{"formula": "Ca2Mg4Zn(0001) surface", "sg": "R-3m, #166", "case": "thickness t = 14.8 Å", "xc": "GGA-PBEsol", "E_vac − EF [eV]": 3.78}
{"formula": "In5Sn6(110) surface", "sg": "C2/m, #12", "case": "thickness t = 5.4 Å", "xc": "HSE", "E_vac − EF [eV]": 4.22}